First-principles data

At the r2SCAN level, Bi at the Σ9 (221)[1-10] symmetric tilt grain boundary in fcc Cu (substituting for Cu 2.2 Å from the boundary plane, one solute atom per 0.77 nm²) (remark: this method missed its lab check) shows a segregation energy from substitutional solution in bulk copper (negative when the solute is bound) of -0.36 eV.